Formula	Space group	Theory	Remark	Result	experimental value
Li2NdSb2	P4/nmm	DFT-r2SCAN	4f moments left out	magnetic moment per atom 0.00 μB/atom	-
Ba$_{15}$Ni$_2$P$_2$	#71	DFT-r2SCAN	-	magnetic moment per atom 0.05 μB/atom	-
Cs$_2$MnP$_2$O$_7$	#59	r²SCAN+U	-	volume per atom 23.4 Å³ per atom	-
Rb$_2$Cu$_3$V$_2$S$_8$	#5	DFT-r2SCAN	-	ρ$_{calc}$ 3.27 g/cm3; ΔE vs. competing phases 39 meV/atom; E$_{coh}$ 4.03 eV per atom; DOS(E$_F$) 0.52 per eV per atom	-
Mn$_7$Zr$_2$S$_{11}$	#12	DFT-HSE06	-	calculated smallest valence-to-conduction band separation at the same k-point 1.48 eV	-
Cs$_2$ZrTe$_3$	#12	DFT-PBE	-	ρ$_{calc}$ 3.96 g/cm3; ΔE vs. competing phases 44 meV/atom; E$_{coh}$ 3.51 eV per atom	-
Ba$_2$SiO$_4$	#164	DFT-PBE	-	ρ$_{calc}$ 4.95 g/cm3; ΔE vs. competing phases 81 meV/atom; E$_{coh}$ 5.87 eV per atom	Ba2SiO4 (Pnma): density = 5.4 g/cm³
TiN	#194	DFT-r2SCAN	-	ρ$_{calc}$ 5.35 g/cm3; ΔE vs. competing phases 70 meV/atom; E$_{coh}$ 6.61 eV per atom; DOS(E$_F$) 0.37 per eV per atom	TiN (NaCl type, Fm-3m): cohesive energy = 6.62 eV per atom; TiN (cubic, Fm-3m): density = 5.44 g/cm³ (theoretical (X-ray) density)